tetragonal FeVTa6 (I4/mmm), neutral Fe vacancy, vs. pure elements, 32 atoms/cell
functional: PET-OMat-S (machine-learned potential)
formation energy: 2.97 eV